Calculated properties

We ran DFT-r2SCAN on NaSc₂Mg₂B₆ [P-6m2] and found that its magnetic moment is 0.0 μB per atom.
We ran DFT-r2SCAN on Ac₂Al₉ [I4/mmm] and found that its spin polarisation of the current, negative for the minority spin is 0.00 %, its lowest plasma frequency of any direction is 2.43 eV, its highest plasma frequency of any direction is 4.17 eV, its resistivity times mean free path is 21.1 10⁻¹⁶ Ω m², its resistivity times mean free path, along the best axis is 16.8 10⁻¹⁶ Ω m² and its resistivity times mean free path, along the worst axis is 43.3 10⁻¹⁶ Ω m².
We ran DFT-r2SCAN on Th₃As₅S [Pmmn] and found that its density is 8.58 g/cm³, its energy above competing phases is -3 meV/atom, its cohesive energy is 5.34 eV/atom and its states at Fermi level is 0.23 per eV per atom.
We ran DFT-r2SCAN on CaTi₄SiN₃ [Cmcm] and found that its magnetic moment is 0.0 μB per atom.
When Fe₁₈CoGa₄Te₄ [P4/mmm] is calculated with DFT-r2SCAN, the volume is 15 Å³ per atom.
When GdCuGe₂₄Si₃₂P₅H [P1] is calculated with HSEsol, the volume is 20 Å³ per atom.
We ran DFT-r2SCAN on Nb₄VS₄ [I4/m] and found that its magnetic moment is 0.0 μB per atom.
We ran DFT-r2SCAN on KSr₄Hf₃Ti₂ON₉ [P4/nmm] and found that its bulk modulus is 114 GPa.